First-principles data

r²SCAN gives TlSr2RuO6 (space group C2/m, #12) a site-averaged Ru spin moment (incl. induced contributions) of 3 μB.